First-principles data

formula, symmetry, case, theory, remark, result
hexagonal Y3CuGeSe7, #173, Cu(Y) defect, r2SCAN with HSE06 band edges, further charges may be stable, number of unpaired electrons (q = 0) 0.00; number of unpaired electrons (q = -1) 1; number of unpaired electrons (q = -2) 0.00
chalcopyrite CdSnAs2, I-42d, "V on Sn's site, in the growth that favours it most", r2SCAN+rVV10 with HSE06 band edges, -, energy of formation for net charge +1 with the electron chemical potential at the VBM 1.45 eV; energy of formation for net charge 0 with the electron chemical potential at the VBM 1.35 eV; energy of formation for net charge -1 with the electron chemical potential at the VBM 1.66 eV